Calculated properties

Task: estimate the r2SCAN result for a V_O–N complex near the Al$_2$O$_3$/Al$_{0.25}$Ga$_{0.75}$N(0001) interface (Al$_{0.25}$Ga$_{0.75}$N(000-1)/a-Al$_2$O$_3$, N face, interface 2, distance 1.1 Å into a-Al$_2$O$_3$) (remark: one site in one model; the defect moves or rebonds away from this site; not checked against measurements).
Answer: dissociation energy for release of a free N atom, defect charge q = +1 in both initial and final states 5.36 eV, dissociation energy for release of a free N atom, defect charge q = 0 in both initial and final states 6.16 eV, dissociation energy for release of a free N atom, defect charge q = -1 in both initial and final states 7.83 eV, nitrogen binding energy referenced to the isolated atom (Fermi energy at the center of the Al$_{0.25}$Ga$_{0.75}$N bandgap, positive if favorable) 6.16 eV and E$_{bind}$(N) (isolated-atom reference, exothermic positive, E$_F$ = E$_{CBM}$ of Al$_{0.25}$Ga$_{0.75}$N) 7.41 eV